When CaLaPbSn$_{5}$ in Pmmm (2 + 2 superlattice) is calculated with PBE (remark: doubtful: it includes the strain energy of another functional's geometry), the E$_{f}$ is -0.45 eV per atom.

We ran PBEsol on Li$_{2}$CuHgSb$_{2}$ in P3m1 (2 + 2 superlattice) and found that its E$_{f}$ is -0.29 eV per atom.